Simulation summary

formula, system, theory, remark, quadrupolar coupling C_Q(²H) [MHz], quadrupolar asymmetry parameter η_Q
amorphous In-Ga oxide (In:Ga = 1:5), "H atom (of a hydroxyl; nearest O at 0.982 and 1.81 Å; its O has Ga at 1.95 Å (which has 4 O), In at 2.23 Å (6 O); H at 2.26 Å) at an O vacancy holding two H (charge +2; as one H on metal and a hydroxyl; the missing O was bonded to 1 In and 2 Ga; nearest metals Ga at 1.8 Å, Ga at 1.9 Å, In at 2.3 Å, Ga at 3.1 Å and Ga at 3.3 Å)", LAK on r2SCAN geometries, "such values missed their lab check, which had only other elements; a learned potential made the glass", 0.236, 0.08
amorphous In-Ga-Zn-O (In:Ga:Zn = 2:3:1), "H atom (neighbours In at 1.98 Å (which has 5 O), In at 2.13 Å (4 O), In at 2.40 Å (4 O); nearest O at 2.59 and 2.71 Å) at an O vacancy holding one H (charge +1; as H on metal; the missing O was bonded to 3 In; nearest metals In at 2.0 Å, In at 2.1 Å, In at 2.4 Å, Ga at 3.1 Å and Zn at 3.3 Å)", HSE06 on r2SCAN geometries, "such values missed their lab check, which had only other elements; a learned potential made the glass", -0.026, 0.38
amorphous In-Ga-Zn-O (In:Ga:Zn = 1:2:1), "H atom (of a hydroxyl; nearest O at 0.994 and 1.81 Å; its O has Ga at 2.03 Å (which has 5 O), Zn at 2.04 Å (4 O), In at 2.16 Å (6 O)) at interstitial H (charge +1; as a hydroxyl; nearest metals Zn at 2.4 Å, Ga at 2.5 Å, In at 2.7 Å, Zn at 2.8 Å and Zn at 2.9 Å)", r²SCAN, "such values missed their lab check, which had only other elements; a learned potential made the glass", 0.210, 0.01
amorphous In-Ga-Zn-O (In:Ga:Zn = 1:1:2), "H atom (of a hydroxyl; nearest O at 0.980 and 1.81 Å; its O has Zn at 2.00 Å (which has 4 O), Zn at 2.05 Å (3 O), Zn at 2.05 Å (6 O)) at interstitial H (charge -1; as a hydroxyl; nearest metals Zn at 2.5 Å, Zn at 2.5 Å, Zn at 2.7 Å, Ga at 2.8 Å and In at 3.1 Å)", r²SCAN, "such values missed their lab check, which had only other elements; a learned potential made the glass; it may ionize in a larger cell; metals trap two of the electrons, and in HSE06 such forms are almost never as stable as charge +1; includes a lasting rearrangement of the glass", 0.249, 0.05
amorphous gallium-zinc oxide (5:1 Ga:Zn), "H atom (of a hydroxyl; nearest O at 1.007 and 1.56 Å; its O has Ga at 1.89 Å (which has 4 O), Zn at 2.02 Å (4 O), Zn at 2.20 Å (5 O)) at interstitial H (charge +1; as a hydroxyl; nearest metals Ga at 2.4 Å, Zn at 2.5 Å, Zn at 2.5 Å, Ga at 2.6 Å and Ga at 2.8 Å)", r²SCAN, "such values missed their lab check, which had only other elements; a learned potential made the glass", 0.172, 0.04
amorphous In-Ga-Zn-O (In:Ga:Zn = 1:4:1), "H atom (of a hydroxyl; nearest O at 0.983 and 1.62 Å; its O has Ga at 1.96 Å (which has 6 O), Zn at 2.01 Å (4 O), Ga at 2.13 Å (5 O)) at interstitial H (charge -1; as a hydroxyl; nearest metals Zn at 2.4 Å, Ga at 2.4 Å, Ga at 2.4 Å, Ga at 2.5 Å and Ga at 2.7 Å)", r²SCAN, "such values missed their lab check, which had only other elements; a learned potential made the glass; metals trap two of the electrons, and in HSE06 such forms are almost never as stable as charge +1; includes a lasting rearrangement of the glass", 0.221, 0.01
amorphous gallium-zinc oxide (1:1 Ga:Zn), "H atom (neighbours Zn at 1.68 Å (which has 4 O), Zn at 1.73 Å (4 O); nearest O at 2.52 and 2.59 Å) at interstitial H (charge -1; as H on metal; nearest metals Zn at 1.7 Å, Zn at 1.7 Å, Ga at 2.6 Å, Ga at 3.0 Å and Zn at 3.4 Å)", HSE06 on r2SCAN geometries, "such values missed their lab check, which had only other elements; a learned potential made the glass; the structure isn't a minimum in HSE06; usually not the lowest form at this charge; the sign means little, as η is near 1", -0.037, 0.93
amorphous indium-gallium oxide (1:2 In:Ga), "H atom (of a hydroxyl; nearest O at 1.003 and 1.59 Å; its O has Ga at 1.85 Å (which has 4 O), In at 2.20 Å (6 O)) at interstitial H (charge +1; as a hydroxyl; nearest metals Ga at 2.4 Å, Ga at 2.5 Å, In at 2.6 Å, Ga at 2.9 Å and In at 3.3 Å)", HSE06 on r2SCAN geometries, "such values missed their lab check, which had only other elements; a learned potential made the glass; includes a lasting rearrangement of the glass", 0.185, 0.10